Calculated properties

We ran PBEsol on rescaled r²SCAN geometries on an added nitrogen atom in amorphous W36Si14N50 (average over simulation cells, zero-point energy not included) (remark: not checked against measurements; the glass itself settled at a site, which makes this unsure; a learned potential made the glass) and found that its ΔE_sol per atom from N2(g) at the lowest-energy site is -1.50 eV. When the reaction SiH3* → SiH2* + H* (decomposition of an adsorbed fragment; the group's H moves to a surface Si atom that is bonded to its site) at the two atoms of one dimer (Si-SiH3 and bare Si) on otherwise H-covered 3C-SiC(001)-2×1 (1.52 nm² cell) is calculated with r²SCAN+rVV10 (remark: this method missed its lab check on barriers), the reaction barrier is 1.12 eV and the Ea,rev is 1.08 eV. We ran HSE06 on an Ir atom occupying a Zn lattice site in zincite (ZnO) (charge +2, spin 1/2, about Cs symmetry, nucleus: O with 4 Zn at 1.94 to 1.98 Å, 3.93 Å from the atom with the most spin) (remark: sensitive to the k-mesh; rough, as it's sensitive to the k-mesh) and found that its oxygen-17 hyperfine interaction tensor eigenvalue closest to zero is -2.33 MHz, its ¹⁷O HFC principal value Aii (second largest in magnitude) is -2.54 MHz, its oxygen-17 hyperfine interaction tensor eigenvalue farthest from zero is -5.80 MHz and its core-polarisation term of the isotropic ¹⁷O HFCC is 0.68 MHz. When a Ni atom occupying a Sn lattice site in rutile SnO2 (charge -1, spin 3/2, about D2h symmetry, nucleus: Sn with 6 O at 2.05 to 2.09 Å, 3.67 Å from the atom with the most spin, mean of 4 alike) is calculated with DD-PBE0 on HSE06 geometries (remark: the ground state is unsure; the isotropic part lacks core polarization), the isotropic ¹¹⁹Sn hyperfine coupling constant A_iso is 2.02 MHz and the anisotropic ¹¹⁹Sn hyperfine coupling constant b (A∥ = a + 2b) is -1.35 MHz.